Computed values

| Compound | Space group | Case | Theory | Remark | Result |
|---|---|---|---|---|---|
| Cu2Al2Se3S | C2 | (110) surface, ending in Se over Al and Se, from the bulk band edges | HSE06 | - | electron affinity (EA) 3.75 eV |
| CaZr₀.₅Rh₀.₅O₃ | Pnma, #62 | disordered solid solution | r2SCAN | - | mean absolute spin magnetic moment within Rh atomic spheres 0.51 μB; mean absolute spin magnetic moment within O atomic spheres 0.06 μB |
| SrZnCr(PO₄)₂ | P1̄, #2 | (1̄11) surface plane, terminated by Zn (out of ZnO) over O (out of ZnO) and O | r2SCAN+U | - | sphere-integrated magnetisation of the outermost chromium atoms 2.97 μB |
| Zn₂SnSiP₄ | I4̄, #82 | (110) surface plane, terminated by P over ZnSi, from the bulk band edges | r2SCAN | - | VBM depth below vacuum 5.66 eV |
| fluorite-type CaF₂ | Fm3̄m, #225 | Ptᵢ migration, neutral charge state | r2SCAN | - | 3D migration barrier 0.84 eV |
| YWN₃ | C2/c, #15 | native N interstitial (Nᵢ) | HSE06 | further charges may be stable | ε(3+/1+) − Ev 0.99 eV; Ec − ε(3+/1+) 2.39 eV; ε(1+/0) − Ev 1.59 eV; Ec − ε(1+/0) 1.79 eV; ε(0/1-) − Ev 1.84 eV; Ec − ε(0/1-) 1.54 eV |
| MgCd3O4 | P-43m | Mg vacancy, in the growth that favours it most | r2SCAN with HSE06 band edges | further charges may be stable | ΔHf (EF = E_VBM + Eg/2) 4.63 eV |
| BaNb₇O₉ | P4/mmm, #123 | Si at infinite dilution | r2SCAN | it replaces Nb | dissolution enthalpy under solute-saturated conditions 3.95 eV; solute relaxation volume -1.6 Å³ per solute atom |